Calculated properties

MACE-MPA-0 (machine-learned potential) predicts that D022 VAl3 in I4/mmm (+0.8% uniaxial strain along [100]) has an energy relative to the unstrained cell of 0.245 meV/atom and a uniaxial stress, positive in tension of 0.691 GPa.